Calculated properties

With HSE06 hybrid DFT, we obtain for C on N's site next to C on N's site in BN (F-43m) (in its lowest form at each charge) (remark: not checked against measurements) a relaxation volume (charge 0) of 3.5 Å³, a slope of the formation energy with tensile biaxial strain in the (001) plane (charge 0, minimum over orientations) of -225 meV/%, a slope of the formation energy with tensile biaxial strain in the (001) plane (charge 0, maximum over orientations) of 41 meV/%, a slope of the formation energy with tensile strain under uniaxial stress along [110] (charge 0, minimum over orientations) of -113 meV/% and a slope of the formation energy with tensile strain under uniaxial stress along [110] (charge 0, maximum over orientations) of 143 meV/%.
With HSE06 hybrid DFT, we obtain for the V_La–Si_La pair in hexagonal La2O3 (P-3m1, trigonal) (charge -1, spin 1/2, about C1 symmetry, nucleus: La with 7 O at 2.26 to 2.93 Å, 2.51 Å from the atom with the most spin) (remark: this charge is never the stable one; the isotropic part lacks core polarization) an isotropic ¹³⁹La hyperfine coupling a of -15.9 MHz and an axial ¹³⁹La hyperfine coupling b (A∥ = a + 2b) of 2.18 MHz.
With transition-state theory on r2SCAN+rVV10, we obtain for an isolated Co adatom on Al(111) with 25% In in the top layer (remark: not checked against measurements; the adatom is metastable, as it's lower once it enters or rearranges the surface; functionals disagree on its spin; the added element's arrangement is assumed; the prefactor is assumed, and may be tenfold off) a rate per path of exchange with a surface atom (25 °C) of 240 s⁻¹, a rate per path of exchange with a surface atom (100 °C) of 27000 s⁻¹, a rate per path of exchange with a surface atom (250 °C) of 5.7e+06 s⁻¹ and a rate per path of exchange with a surface atom (400 °C) of 1.1e+08 s⁻¹.
With r2SCAN+rVV10, we obtain for initially bare Au(100), after adsorbing 5.9 S per nm² (1.34 nm² cell) (remark: a rebuilt layer, which a real surface needn't reach) a mean Bader charge before the modification (lifted surface Au bonded to 2 S of the added atoms) of -0.04 e, a mean Bader charge after the modification (lifted surface Au bonded to 2 S of the added atoms) of 0.16 e, a mean length of the intact back bonds to Au before the modification (lifted surface Au bonded to 2 S of the added atoms) of 2.898 Å and a mean length of the intact back bonds to Au after the modification (lifted surface Au bonded to 2 S of the added atoms) of 2.895 Å.
With rev-vdW-DF2, we obtain for the band of the rock of AsH2 bonded to Ge (one mode per cell) at the reacting site after the step AsH3(g) → AsH2* + H* (at the two atoms of one dimer (bare Ge and bare Ge)) on clean Si(001)-2×1, with its top two layers of Ge (2.4 nm² cell) (remark: not checked against measurements; the product may have lower forms) an infrared intensity (per cell, field normal to the surface) of 1.8 km/mol.
Calculations on the elementary step Co(CO)3(NO)* → Co(CO)3* + NO* over the Si termination of CoSi2(111) in the presence of preadsorbed nitrogen (5.4 atoms/nm²) (1.12 nm² cell) with RPBE//rev-vdW-DF2 (remark: the layer has a lower arrangement that the search missed; the barrier may be too high, as the path starts above the reactants' lowest state; the saddle has no imaginary mode on a rigid slab; the surface itself rearranges; the layer rearranges into a higher form than its reference, and a lower one may exist; may include a further rebuilding of the surface; the layer is metastable; the clean surface's value is doubtful; it binds differently on the clean surface) yield an energy of the transition state less that on the clean surface, both relative to the gas of -0.15 eV.
Calculations on an O atom (neighbours Ga at 1.85 Å (which has 5 O), Zn at 2.06 Å (5 O), In at 2.11 Å (4 O), In at 2.20 Å (6 O); 3.53 Å from the defect) at an O vacancy holding one H (charge 0; as H on metal; the missing O was bonded to 3 In; nearest metals In at 2.0 Å, In at 2.1 Å, In at 2.1 Å, Ga at 3.5 Å and In at 3.8 Å) in amorphous multicomponent oxide with In, Ga and Zn cations in a mole ratio of 3:1:1 with r2SCAN meta-GGA (remark: a learned potential made the glass; it may ionize in a larger cell; this form is never the stable one in HSE06) yield a net s spin on the atom (in its PAW sphere) of 0.011 electrons and a net p spin on the atom (in its PAW sphere) of 0.071 electrons.
With PBEsol ΔSCF on r2SCAN+rVV10 geometries, we obtain for an N atom (in H3N2; bonded to 2 H and N, and to Zn of the surface; donating an H bond to O) of the adsorbed product of the step OH* + N2H4 → NHNH2* + H2O on hydroxylated wurtzite ZnO(0001) (5.6 bridging OH/nm²) (coverage 0.92 per nm²) (remark: not checked against measurements; the slab has an unscreened polarization field; the product may have lower forms) a core-level N 1s binding-energy shift (relative to N bonded to 2 H and N in gaseous N2H4) of -2.54 eV.